First-principles data

[DFT (r2SCAN)] CrMn2AlB4 in Pmmm, no spin: volume = 8 Å³/atom
[r²SCAN+rVV10] tetragonal SrHfO3 in I4/mcm, tetragonal: volume = 14 Å³/atom
[hybrid DFT (HSE06)] O7 Tb2 Ti2 in Fd-3m, cubic: volume = 12 Å³/atom
[DFT-LDA] Zn3 Zr1 in P63/mmc, hexagonal: volume = 15 Å³/atom